Computed values

Compound; Space group; Functional; Shear modulus [GPa]; Young's modulus [GPa]
In4Ni2Sc3; P-6, no. 174; DFT (r2SCAN); 56; 140